First-principles data

rhombohedral ZrHCl (No. 166) by r2SCAN+rVV10 -> formation energy -1.3 eV/atom
tetragonal PbLi2GeS4 (No. 121) by r2SCAN -> formation energy -1.0 eV/atom
monoclinic metaboric acid (No. 9) by r2SCAN+D4 -> formation energy -2.0 eV/atom [experiment: HBO2 (phase not stated): formation enthalpy = -794.25 kJ/mol (298.15 K)]
double perovskite NaCs2SbCl6 by r2SCAN -> formation energy -1.8 eV/atom
double perovskite OsBa2LiO6 by r2SCAN -> formation energy -2.3 eV/atom
orthorhombic Rb4MgZnO4 (rubidium magnesium zinc oxide) (No. 23) by HSE06 -> formation energy -1.4 eV/atom
tetragonal AlNaSi3O8 (No. 81) by r2SCAN -> formation energy -3.0 eV/atom [experiment: AlNaSi3O8 (high albite, P-1): formation enthalpy = -3921 kJ/mol (298 K)]
hexagonal lanthanum(III) iodide (No. 176) by r2SCAN+rVV10 -> formation energy -1.8 eV/atom [experiment: LaI3 (Cmcm): formation enthalpy = -669.4 kJ/mol]